Computed values

[HSE06+D3] HfTiZrS3Se3 in R3, #146: excess enthalpy over a mechanical mixture of R3 Hf2ZrS3Se3 and R3 Ti2ZrS3Se3 = 6.992 meV atom⁻¹